Computed values

1. Ta$_{4}$W intermetallic (I4/m, #87), (100) face, 7.3 Å film: DFT-HSE06 work function 4.08 eV
2. Au$_{4}$CuGa intermetallic, film, in (010) orientation,, about 11 Å thick ({001} on the underlying tetragonal axes), with Pd for the outermost Au: DFT-r2SCAN work function 4.86 eV
3. zirconium platinum silicide ZrPt$_{2}$Si$_{2}$ (P4/nmm, #129), (100) face, 7.8 Å film: optPBE-vdW work function 4.64 eV
4. aluminum boride AlB$_{2}$ (P6/mmm, #191), (10-11) face, 10.2 Å film: DFT-PBEsol work function 4.36 eV
5. Fe$_{3}$Ga$_{2}$ intermetallic (R-3m, #166), (11-20) face, 8.1 Å film: DFT-r2SCAN work function 4.63 eV
6. HgTl intermetallic (Pm-3m, #221), (110) face, 5.3 Å film: SG4 work function 3.76 eV
7. lanthanum palladium arsenide La$_{2}$PdAs (Cmcm, #63), (001) face, 6.5 Å film: HSEsol work function 2.98 eV
8. scheelite DyO$_{4}$V, (001) face, 5.6 Å film: DFT-PBEsol work function 5.80 eV
9. Ag$_{4}$Cu intermetallic (P4/nmm, #129), (100) face, 4.3 Å film: HSE12 (remark: doubtful: the cell's symmetry or starting geometry may have kept it from a lower structure) work function 4.10 eV
10. TiMoGe4 (F222), (110) surface, 8.5 Å film: DFT-r2SCAN work function 4.28 eV
11. CaMg2Zn9 (C2/m), (100) surface, 4.2 Å film: DFT-r2SCAN work function 4.04 eV
12. Pd13Ni2 (P-1), (010) surface, 12.6 Å film: DFT-HSE06 work function 4.69 eV
13. Mg$_{2}$LaPt intermetallic (Cmcm, #63), (010) face, 15.5 Å film: rev-vdW-DF2 work function 2.74 eV
14. YAuCuIn intermetallic, film, in (110) orientation,, about 10 Å thick: MGGAC work function 3.86 eV
15. Mg$_{3}$Zn$_{2}$ intermetallic (Immm, #71), (100) face, 4.4 Å film: HSE03 work function 3.64 eV
16. TiPt intermetallic, film, in (110) orientation,, about 8 Å thick, with Ni for the outermost Pt: DFT-r2SCAN work function 4.00 eV
17. copper arsenide Cu$_{4}$As (I4/m, #87), (110) face, 12.3 Å film: DFT-r2SCAN work function 4.03 eV
18. Ti6NO (P-31c), (10-10) surface, 8.9 Å film: DFT (LDA) work function 2.74 eV
19. ScAu$_{3}$ intermetallic (Pmmn, #59), (100) face, 4.8 Å film: TASK work function 3.95 eV
20. Pd$_{2}$Au$_{6}$Al intermetallic (C2/m, #12), (110) face, 5.8 Å film: HSE12s (remark: doubtful) work function 4.71 eV
21. Nb$_{2}$IrAl$_{3}$ intermetallic (P6$_{3}$/mmc, #194), (10-10) face, 4.5 Å film: r²SCAN+SOC work function 3.79 eV
22. MnSb2O6 (P-31m), (11-20) surface, 10.4 Å film: DFT-PBEsol work function 5.85 eV
23. Hf3Ta2Se10 (C2/m), sheet, 1 layer: rVV10 work function 5.28 eV
24. V2Sn (I4/mmm), (101) surface, 12.1 Å film: DFT (LDA) work function 3.82 eV
25. CrIrAl$_{2}$ intermetallic (Fm-3m, #225), (110) face, 6.4 Å film: DFT-HSE06 work function 4.81 eV
26. HfZrTaSe6, sheet: DFT (LDA) work function 5.36 eV
27. CrRu$_{2}$ intermetallic (P6$_{3}$/mmc, #194), (10-10) face, 7.1 Å film: DFT-r2SCAN (remark: doubtful) work function 4.27 eV
28. WRu2Al (P4/mmm), (110) surface, 8.4 Å film: r²SCAN+rVV10 work function 4.96 eV
29. IrIn2O6 (Pnnm), (001) surface, 17.4 Å film: DFT (LDA) work function 5.26 eV
30. tantalum tungsten molybdenum silicide TaWMoSi$_{6}$ (I4mm, #107), (110) face, 9.1 Å film: r²SCAN+SOC work function 4.23 eV
31. europium ruthenium hydride Eu$_{2}$RuH$_{6}$ (Fm-3m, #225), (110) face, 7.8 Å film: DFT-r2SCAN work function 2.71 eV
32. cesium lithium iron chloride Cs$_{2}$LiFeCl$_{6}$, film, in (110) orientation,, about 14 Å thick, with Br for the outermost Cl: DFT (LDA) (remark: doubtful) work function 5.74 eV